First-principles data

Formula  Space group  System  Functional  Work function [eV]
monoclinic SnAg₅Au₆(0 1 0)  C2/m  8.7 Å thick film  vdW-DF-C09  4.38
tetragonal Al₃Mo₅(0 0 1)  I4/mcm  4.4 Å thick film  PBEsol  4.25
tetragonal CuNi₂Hf(1 0 0)  I4/mmm  3.8 Å thick film  PBEsol  4.11
orthorhombic Ta₂Ge(1 0 0)  Pnma  6.8 Å thick film  LDA  3.29
orthorhombic copper germanium selenide(0 1 0)  Imm2  17.5 Å thick film  LDA  4.85
Y4AsTe3  I4/mmm  (100) surface, 9.0 Å film  N12  2.66
rhombohedral CoRh₄(101̄1)  R3̄m  4.6 Å thick film  BEEF-vdW  5.15
Zr₆CO₂  -  film with its surfaces parallel to the (101̄0) planes, ~15 Å thick, indexed on the ordered crystal's axes, outermost O replaced by S  PBEsol  3.48
monoclinic In₄AsSb₃(0 1 0)  C2/m  10.4 Å thick film  HSE06  4.55
rhombohedral AuMn₂N(112̄0)  R3̄m  5.7 Å thick film  WC  4.17
ZrKTe₂  -  film with its surfaces parallel to the (112̄0) planes, ~8 Å thick, indexed on the ordered crystal's axes, outermost K replaced by Rb  HSEsol  3.21
monoclinic Al₃Nb₂(1 0 0)  C2/m  10.4 Å thick film  v2-sregTM  4.16